{"compound": "stepped Si(001)-2x1:H surface, SB steps, rebonded edge structure", "system": "reaction PH3(g) + H* → PH2* + H2(g) (exchange with a surface group; the two bonds swap partners) at a surface Si atom that is rebonded to a step, 4.73 nm² slab cell", "method": "r2SCAN+rVV10", "remark": "not checked against measurements", "adsorption energy before reaction (negative if bound) [eV]": -0.24, "reaction energy (from the separated reactants to the separated products) [eV]": -0.26, "reaction energy (from the separated reactants to the adsorbed products, before desorption) [eV]": -0.32, "desorption energy of the gaseous product [eV]": 0.05}
{"compound": "OH-terminated amorphous SiO2 (4.1 OH nm⁻²)", "system": "reaction O-H* + SiMe3(NHSiMe3) → O-SiMe2(NHSiMe3)* + CH4 (first ligand exchange), periodic cell with a 1.45 nm² cross section", "method": "HSE06-D3(BJ)//r2SCAN+rVV10 with a ωB97M-V cluster correction", "remark": "not checked against measurements; one patch of a glass that a learned potential made", "adsorption energy before reaction (negative if bound) [eV]": -1.24, "reaction energy (from the separated reactants to the separated products) [eV]": -1.97, "reaction energy (from the separated reactants to the adsorbed products, before desorption) [eV]": -2.22, "desorption energy of the gaseous product [eV]": 0.26}